Task: estimate the PET-OMat-S (machine-learned potential) result for KNi2IO6 (R3, no. 146) (remark: not the ground state).
Answer: lowest zone-center optical phonon frequency (negative if imaginary) 123.2 1/cm

Task: estimate the DFT (PBEsol) result for MnCu2Ga (P4/mmm, no. 123) (remark: not the ground state; doubtful: it relaxed to a cell whose proportions differ from the given one's by over 8%).
Answer: bulk elastic modulus 147 GPa

Task: estimate the HSE06+BSE result for MgLa2ZrO6 (R-3, no. 148) (+1% biaxial strain in the (0001) plane).
Answer: R(589 nm) 13.40 % and index of refraction at 589 nm 2.155

Q: What does DFT (PBEsol) give for delafossite silver aluminium oxide (R-3m, no. 166)?
A: The G_VRH is 63.93 GPa, the modulus of elasticity (Hill average) is 170.6 GPa, the elastic stiffness c11 is 302.9 GPa, the elastic stiffness c12 is 86.46 GPa and the elastic stiffness c13 is 73.47 GPa.

Q: What does HSE06 hybrid DFT give for BaPtZnGa2 (I-4m2, no. 119) (remark: doubtful: it includes the strain energy of another functional's geometry)?
A: The formation energy is -0.58 eV/atom.

Q: What does DFT (PBEsol) give for BaEuIrZn6 (P3m1, no. 156)?
A: The N(E) within ~0.2 eV of EF is 0.682 states/eV per atom, the spin polarization near the Fermi level is 28.47 % and the largest local spin magnetic moment μ_spin is 6.751 μB.

Q: What does MS0 give for Pt2In (P63/mmc, no. 194) (+2% biaxial strain in the (0001) plane)?
A: The N(E) within ~0.2 eV of EF is 0.393 states/eV per atom, the strain-induced change in total energy is 17.53 meV per atom and the direction-averaged in-plane stress σip (positive for tension) is 8.130 GPa.

Q: What does SCAN give for Ga2ScAlO6 (C2/m, no. 12) (on the lattice of Lu2ScAlO6)?
A: The calculated band gap Eg is 1.34 eV.

Q: What does PBEsol0 give for Cd3Hg2ZnTe6 (Cm, no. 8) (+3% biaxial strain in the (001) plane)?
A: The calculated smallest direct gap is 1.132 eV.

Q: What does DFT (PBEsol) give for Ti2Co4IrPt (P4/mmm, no. 123)?
A: The N(E) within ~0.2 eV of EF is 1.026 states/eV per atom.

Q: What does DFT-LDA give for YSn2 (Cmcm, no. 63) (+2.4% biaxial strain in the (001) plane, other dimensions held)?
A: The N(E) within ~0.2 eV of EF is 0.458 states/eV per atom, the strain-induced change in total energy is 13.12 meV per atom and the direction-averaged in-plane stress σip (positive for tension) is 3.330 GPa.

Task: estimate the PBE0 result for Mg2LuSbO6 (C2/m, no. 12).
Answer: calculated band gap Eg 4.98 eV